a free-standing (111) film of 5 cation layers cut from cubic P-43m HfO2, with 2 × (O replaced by 2 F) on each face per 44 Å² cell by LDA on r2SCAN+rVV10 geometries (remark: not checked against measurements; the film left that phase as it relaxed, and what it became depends on the search; the bare film was held to its symmetry) -> substitution energy per O replaced with 2 F, relative to the clean slab, with HF as reactant and H₂O as by-product (negative if exothermic) -2.254 eV
unsupported 12-cation-layer (011) slab cleaved from ferroelectric o-ZrO₂ (Pca21), spontaneous polarization along c, (1×2) supercell, 1 O²⁻/76 Å² shifted from the − face to the + face by r2SCAN+rVV10 (remark: not checked against measurements; rough, as the bare film leaves this phase) -> ΔE per added surface charge pair vs. the bare slab (ΔE < 0 is favorable) 1.180 eV